Ca2ZnNSb (No. 11); PBEsol; Debye temperature from elastic constants 331.9 K
Nb4Fe2NiPtSn4 (No. 82); HSE06; Debye temperature from elastic constants 367.8 K
Hf2SiGe (P4/mmm); PET-OMAD-S (machine-learned potential); Debye temperature from elastic constants 288.3 K
AgAlSiTe3Se (P1); r2SCAN; Debye temperature from elastic constants 204.5 K